Computed values

DFT (r2SCAN) gives tetragonal PtAu3 (I4/mmm) a resistivity times mean free path, ρλ (in the basal plane) of 11.78 10⁻¹⁶ Ω m² and a resistivity times mean free path, ρλ (along c) of 9.852 10⁻¹⁶ Ω m².
DFT (r2SCAN) predicts that cubic ZnMg3O4 (Pm-3m) (pressurized to 20 GPa) has a volume of 8.5 Å³/atom.
rVV10 gives ε-indium(II) selenide (uniaxial [11-20] strain of +1.5%) a lowest optical phonon at the zone centre (negative if imaginary) of 18.08 cm⁻¹.
DFT-LDA gives TiRh5 (Cmmm) (remark: doubtful: it includes the strain energy of another functional's geometry) an energy of formation of -0.41 eV/atom.
PBEsol+SOC gives monoclinic Au10WMo (C2/m) (remark: doubtful: it includes the strain energy of another functional's geometry) an energy of mixing from WAu5 and MoAu5 in the Cmmm structure of 2.419 meV/atom.
DFT (PBEsol) predicts that tetragonal ZnAgMg2Ba (I4mm) has a lowest optical phonon at the zone centre (negative if imaginary) of 84.70 cm⁻¹, a resistivity from phonons at 300 K (in the basal plane) of 19.66 μΩ cm, a resistivity from phonons at 300 K (along c) of 21.99 μΩ cm, an electron-phonon coupling constant λ of 0.437 and an electrons' mean free path at 300 K of 7.178 nm.
DFT (PBEsol) gives tetragonal Mn2NbHf (P4/mmm) a longitudinal speed of sound in a polycrystal of 5.365 km/s, a transverse speed of sound in a polycrystal of 2.751 km/s and an elastic Debye temperature of 376.4 K.
DFT-LDA gives trigonal GaAlAg2O4 (P-3m1) (1:1 superlattice) a computed band gap of 1.05 eV.